Simulation summary

Q: What does r²SCAN-D4//ωB97X-D3(BJ) give for the gas-phase protolysis Ti(CH3)Cl3 + (CH3)3CNH2 → Ti((CH3)3CNH)(CH3)Cl2 + HCl (remark: the same calculation in ωB97M-V missed its lab check on transition metals' reaction enthalpies)?
A: The heat of reaction ΔH at 298 K is 59.7 kJ/mol.

Q: What does r²SCAN-D4//ωB97X-D3(BJ) give for the gas-phase protolysis Ru(CH3)Cp(CO)2 + HCOOH → Ru(HCOO)Cp(CO)2 + CH4 (remark: the same calculation in ωB97M-V missed its lab check on transition metals' reaction enthalpies)?
A: The heat of reaction ΔH at 298 K is -60.5 kJ/mol.

Q: What does r²SCAN-D4//ωB97X-D3(BJ) give for the gas-phase ligand-exchange reaction Hf(CH₃O)₂(CH₃)₂ + Al(CH₃)₃ → Hf(CH₃O)(CH₃)₃ + Al(CH₃O)(CH₃)₂ (remark: not checked against measurements)?
A: The heat of reaction ΔH at 298 K is 47.5 kJ/mol.

Q: What does PBE0-D3(BJ)//ωB97X-D3(BJ) give for the gas-phase abstraction Ru(MeCp)2 + O → Ru(cyclo[C(CH2)CHCHCHCH])(MeCp) + OH (remark: the same calculation in ωB97M-V missed its lab check on transition metals' reaction enthalpies)?
A: The heat of reaction ΔH at 298 K is -48.7 kJ/mol.

Task: estimate the PW6B95-D3(BJ)//ωB97X-D3(BJ) result for the gas-phase reaction Hf(NH₂)₃F + NH₃ → Hf(NH₂)₄ + HF (remark: the same calculation in ωB97M-V missed its lab check on transition metals' reaction enthalpies).
Answer: heat of reaction ΔH at 298 K 124.5 kJ/mol

Q: What does ωB97M-V//ωB97X-D3(BJ) give for the gas-phase ligand exchange ZnCl2 + SiH2I2 → ZnClI + SiH2ClI (remark: not checked against measurements)?
A: The heat of reaction ΔH at 298 K is -38.3 kJ/mol, the reaction Gibbs free energy (T = 100 °C, p = 1 bar) is -42.4 kJ/mol, the reaction Gibbs free energy (T = 200 °C, p = 1 bar) is -43.5 kJ/mol, the reaction Gibbs free energy (T = 300 °C, p = 1 bar) is -44.6 kJ/mol and the reaction Gibbs free energy (T = 400 °C, p = 1 bar) is -45.6 kJ/mol.

Task: estimate the CCSD(T)//ωB97X-D3(BJ) result for the gas-phase oxidative addition Ni(CO)3 + H2S → NiH(SH)(CO)3 (remark: the same calculation in ωB97M-V missed its lab check on transition metals' reaction enthalpies; a large T1 diagnostic; a species has a lower, rearranged form).
Answer: heat of reaction ΔH at 298 K 29.8 kJ/mol

Q: What does PBE0-D3(BJ)//ωB97X-D3(BJ) give for the gas-phase ligand transfer Mo(allyl)Cp(CO)2 + TiCl₄ → MoCpCl(CO)2 + Ti(CH₂CHCH₂)Cl₃ (remark: not checked against measurements)?
A: The heat of reaction ΔH at 298 K is 149.1 kJ/mol.

Q: What does r²SCAN-D4//ωB97X-D3(BJ) give for the bimolecular gas-phase abstraction step SiCl₃ + PtF₆ → SiCl₃F + PtF₅ (remark: the same calculation in ωB97M-V missed its lab check on transition metals' reaction enthalpies; strong spin-orbit coupling is left out)?
A: The heat of reaction ΔH at 298 K is -366.3 kJ/mol.

Task: estimate the PW6B95-D3(BJ)//ωB97X-D3(BJ) result for the gas-phase ligand-exchange reaction Si(CH₃)(OCH₃)₃ + Al(CH₃)₃ → Si(CH₃)₂(OCH₃)₂ + Al(CH₃O)(CH₃)₂ (remark: not checked against measurements).
Answer: heat of reaction ΔH at 298 K -30.2 kJ/mol

Q: What does PW6B95-D3(BJ)//ωB97X-D3(BJ) give for the gas-phase oxidative addition Ir(EtCp)(CO) + NH3 → IrH(EtCp)(NH2)(CO) (remark: the same calculation in ωB97M-V missed its lab check on transition metals' reaction enthalpies; strong spin-orbit coupling is left out)?
A: The heat of reaction ΔH at 298 K is -133.9 kJ/mol.

Task: estimate the CCSD(T)//ωB97X-D3(BJ) result for the gas-phase silylation reaction Ta(CH₃)₃Cl₂ + Si₂H₆ → Ta(SiH₃)(CH₃)₂Cl₂ + SiH₃CH₃ (remark: not checked against measurements).
Answer: heat of reaction ΔH at 298 K -0.6 kJ/mol

Task: estimate the ωB97M-V//ωB97X-D3(BJ) result for the gas-phase ligand-exchange reaction RuCl₂(CO)₃ + SiH₃N(CH₃)₂ → Ru(N(CH₃)₂)Cl(CO)₃ + SiH₃Cl (remark: not checked against measurements).
Answer: heat of reaction ΔH at 298 K 5.3 kJ/mol, reaction Gibbs free energy (T = 100 °C, p = 1 bar) 14.9 kJ/mol, reaction Gibbs free energy (T = 200 °C, p = 1 bar) 17.6 kJ/mol, reaction Gibbs free energy (T = 300 °C, p = 1 bar) 20.4 kJ/mol and reaction Gibbs free energy (T = 400 °C, p = 1 bar) 23.1 kJ/mol

Task: estimate the PW6B95-D3(BJ)//ωB97X-D3(BJ) result for the gas-phase silylation Ir(acac)(CO)2 + Si2Cl6 → Ir(SiCl3)(CO)2 + SiCl3OC(CH3)(CHC(CH3)(O)) (acac: acetylacetonate) (remark: not checked against measurements; an atom bridges the metal and another atom in the product).
Answer: heat of reaction ΔH at 298 K 31.0 kJ/mol

Q: What does r²SCAN-D4//ωB97X-D3(BJ) give for the gas-phase oxidative addition MoBr4 + H2O → MoH(OH)Br4 (remark: the same calculation in ωB97M-V missed its lab check on transition metals' reaction enthalpies; a species has a lower, rearranged form; the path may end in a higher isomer of the product)?
A: The heat of reaction ΔH at 298 K is 71.3 kJ/mol.

Q: What does r²SCAN-D4//ωB97X-D3(BJ) give for the gas-phase oxidative addition Ir(acac)(cod) + CH₃CH₂I → Ir(C₂H₅)(acac)(cod)I (acac: acetylacetonate, cod: 1,5-cyclooctadiene) (remark: the same calculation in ωB97M-V missed its lab check on transition metals' reaction enthalpies)?
A: The heat of reaction ΔH at 298 K is -53.2 kJ/mol.